DFT results

When CaNi2Si (space group P6_3/mmc, No. 194) is calculated with DFT-LDA, the magnetization M is 0.0 μB/atom.
We ran RPBE on Ta3ZnN (130) (space group Cmcm, No. 63) and found that its E_ads(H) from RPBE is -0.93 eV, its ΔE_ads(OH) at the RPBE level is -1.196 eV and its H adsorption energy minus OH adsorption energy (RPBE) is 0.26 eV.